DFT results

titanium manganese cobalt germanide TiMnCoGe (space group F-43m, No. 216) by DFT (r2SCAN) => first moment of the normalized titanium partial phonon density of states 270 cm⁻¹, first moment of the normalized manganese partial phonon density of states 263 cm⁻¹, first moment of the normalized cobalt partial phonon density of states 228 cm⁻¹, first moment of the normalized germanium partial phonon density of states 204 cm⁻¹